Calculations on a neutral Nb monovacancy in HfNbAu (P4/nmm) (24-atom supercell, referenced to the pure elements) with PET-OMAD-S (machine-learned potential) yield a formation energy of 2.7 eV.
With DSH, we obtain for Al-site Cr (site 2 of 2) in CaAl2O4 (calcium monoaluminate) (P2_1/m) (1 of 8 replaced) a calculated widest gap near the Fermi level of 8.748 eV, a calculated gap between filled and empty levels of 8.748 eV, a net spin moment of the cell of 3 μB and a largest spin moment on one atom of 2.909 μB.